According to DFT-HSE06, H₃OsZr [Cmcm] has a calculated band gap of 0.00 eV.